rhombohedral C₂N₃Ti₄V (R3m, No. 160) by revTPSS → density of states N(E) averaged over approximately EF ± 0.2 eV 0.343 states/eV per atom
tetragonal Ni₂TaZn (P4/mmm, No. 123), on the lattice of MgTaNi2 by MS2 → density of states N(E) averaged over approximately EF ± 0.2 eV 0.756 states/eV per atom, average band velocity magnitude at EF 3.316 10⁵ m/s
cubic AlMoNiTa (F4̄3m, No. 216) by LDA → density of states N(E) averaged over approximately EF ± 0.2 eV 0.521 states/eV per atom, average band velocity magnitude at EF 2.357 10⁵ m/s
monoclinic S₂Se₂SnZr (C2/m, No. 12) by r2SCAN → density of states N(E) averaged over approximately EF ± 0.2 eV 0.126 states/eV per atom
tetragonal PSiTi (P4/nmm, No. 129) by PBEsol → density of states N(E) averaged over approximately EF ± 0.2 eV 0.353 states/eV per atom, modulus of rigidity (Hill average) 97.73 GPa, E_VRH 240.8 GPa, elastic stiffness constant C11 294.9 GPa, elastic stiffness constant C12 92.20 GPa, elastic stiffness constant C13 67.83 GPa
tetragonal AgIrNi₆ (P4/mmm, No. 123) by LDA → density of states N(E) averaged over approximately EF ± 0.2 eV 1.806 states/eV per atom, spin polarization near the Fermi level -17.52 %, max. atomic spin moment ms 0.346 μ_B
hexagonal CrMoRu₆ (P6̄m2, No. 187), +3% uniaxial strain along [11-20] by HSE06 (remark: doubtful: the cell may not be fully relaxed) → density of states N(E) averaged over approximately EF ± 0.2 eV 0.806 states/eV per atom
trigonal Al₂CuHf₂Ni₃ (P3m1, No. 156), at 9 GPa by rSCAN → density of states N(E) averaged over approximately EF ± 0.2 eV 0.376 states/eV per atom
tetragonal BiNaSbZn (I4/mmm, No. 139) by r²SCAN-L → density of states N(E) averaged over approximately EF ± 0.2 eV 0.420 states/eV per atom
cubic BCeCu₃ (Pm3̄m, No. 221), on the lattice of CeRh3B by PBEsol (remark: doubtful) → density of states N(E) averaged over approximately EF ± 0.2 eV 2.071 states/eV per atom, max. atomic spin moment ms 0.870 μ_B
tetragonal Co₄Hf₃V (P4/mmm, No. 123), -2% biaxial strain in the (001) plane by HISS → density of states N(E) averaged over approximately EF ± 0.2 eV 0.231 states/eV per atom, spin polarization near the Fermi level 63.32 %, max. atomic spin moment ms 1.701 μ_B
Bi2Te3-type In₂Te₃, +4.5% shear strain between [1-100] and [11-20] by LDA → density of states N(E) averaged over approximately EF ± 0.2 eV 0.320 states/eV per atom